Formula	Symmetry	Method	Result
monoclinic La6GeS5	No. 12	r²SCAN+rVV10	absorptive part of the interband relative permittivity at 3 eV 4.3; absorptive part of the interband relative permittivity at 5 eV 4.5
orthorhombic Sc4ON	No. 74	DFT-r2SCAN	magnetic moment per atom 0.03 μB per atom
monoclinic SrMgCu	No. 12	DFT-r2SCAN	unscreened Drude plasma frequency ħω_p 4.12 eV; lowest of the three principal unscreened plasma energies 3.16 eV; lowest bulk plasmon energy 8.78 eV; Q_LSP (−ε′/ε″) at 633 nm 1.1; total solar absorptance of an opaque surface 30 %; visible light transmission (VLT) through a 10 nm film 44 %
tetragonal ScHfSb	No. 139	DFT-r2SCAN	ρλ figure of merit along the worst transport axis 20.7 ×10⁻¹⁶ Ω m²
rhombohedral CsNaLiP	No. 160	r²SCAN+rVV10	m_e* 0.22 m_0
rhombohedral Bi6SnO12	No. 148	DFT-r2SCAN	ΔH_f -1.24 eV/atom
cubic NiRhCuSb	No. 216	DFT-r2SCAN	unscreened Drude plasma frequency ħω_p 6.21 eV; lowest bulk plasmon energy 19.38 eV; Q_LSP (−ε′/ε″) at 633 nm 0.18; total solar absorptance of an opaque surface 42 %; visible light transmission (VLT) through a 10 nm film 41 %; mean imaginary part of the interband dielectric function from 800 to 2500 nm 11
Mg3Au2Zn4	C2/m	DFT-r2SCAN	5d-projected electron count per Au site in the occupied bands 9.8; band center ε_5d − E_F of occupied Au states -5.36 eV; 3d-projected electron count per Zn site in the occupied bands 10; band center ε_3d − E_F of occupied Zn states -7.69 eV